First-principles data

YCd4 (P2_1/m), in the unit cell of YGa4 by PBEsol (remark: doubtful: a control may not isolate what it is meant to, or may not be quite as described) => ⟨d_NN⟩ 2.917 Å
Sr2Sc2O5 (P4/mmm), in the unit cell of Sr2Lu2O5 by HSE06 => ⟨d_NN⟩ 2.248 Å, mean Sc-site bond distance (CN = 5) 2.112 Å
Ti2Zr2CN3 (R-3m), on the lattice of Hf2Zr2CN3 by r2SCAN => ⟨d_NN⟩ 2.273 Å, mean Ti-site bond distance (CN = 6) 2.242 Å
germanium dioxide (Ama2) by r2SCAN (remark: doubtful: two programs disagree under PBEsol) => ⟨d_NN⟩ 1.746 Å
Sr4Ni3PdIn4 (Pm), +2% (010) biaxial strain, out-of-plane dimension fixed by r2SCAN => ⟨d_NN⟩ 2.889 Å, d_min(In–first shell) 2.716 Å, longest In–neighbour distance in the first coordination sphere 2.976 Å
ZrHfSnSe6 (P3m1), in the unit cell of ZrTiSnSe6 by rev-vdW-DF2 => ⟨d_NN⟩ 2.687 Å, mean Hf-site bond distance (CN = 6) 2.670 Å
SiGe5N8 (Pm), strained +1.8% in shear between [001] and [010] by HSE06 => ⟨d_NN⟩ 1.799 Å, d_min(Ge–first shell) 1.815 Å, longest Ge–neighbour distance in the first coordination sphere 1.863 Å
In4Al2Sb3As3 (P-4m2), +2.4% (001) biaxial strain, out-of-plane dimension fixed by r2SCAN => ⟨d_NN⟩ 2.689 Å, d_min(Sb–first shell) 2.704 Å, longest Sb–neighbour distance in the first coordination sphere 2.835 Å